{"formula": "Nb4N3", "sg": "I4/mmm", "case": "dissolved V, rich limits set by the pure elements or spontaneous vacancies, ignoring other compounds", "xc": "RPBE on r2SCAN geometries", "remark": "the same calculation in r2SCAN missed its lab check", "activation energy for Nb-vacancy-mediated diffusion at equilibrium under Nb-rich conditions, referenced to the most stable site [eV]": 4.42, "N-rich equilibrium activation enthalpy of diffusion via V_Nb, with its most stable site as the zero of energy [eV]": 3.05}
{"formula": "niobium(III) nitride", "sg": "P-6m2, No. 187", "case": "In in solid solution, rich limits set by the pure elements or spontaneous vacancies, ignoring other compounds", "xc": "RPBE on r2SCAN geometries", "remark": "the same calculation in r2SCAN missed its lab check", "activation energy for Nb-vacancy-mediated diffusion at equilibrium under Nb-rich conditions, referenced to the most stable site [eV]": 5.55, "Nb-rich equilibrium activation enthalpy of diffusion via V_N, with its most stable site as the zero of energy [eV]": 8.80, "N-rich equilibrium activation enthalpy of diffusion via V_Nb, with its most stable site as the zero of energy [eV]": 3.64, "activation energy for N-vacancy-mediated diffusion at equilibrium under N-rich conditions, referenced to the most stable site [eV]": 14.53}
{"formula": "niobium disilicide", "sg": "P6222, No. 180", "case": "Rh in solid solution, rich limits set by the pure elements or spontaneous vacancies, ignoring other compounds", "xc": "RPBE on r2SCAN geometries", "remark": "the same calculation in r2SCAN missed its lab check; this route is in doubt", "activation energy for Nb-vacancy-mediated diffusion at equilibrium under Nb-rich conditions, referenced to the most stable site [eV]": 8.62, "Si-rich equilibrium activation enthalpy of diffusion via V_Nb, with its most stable site as the zero of energy [eV]": 6.36}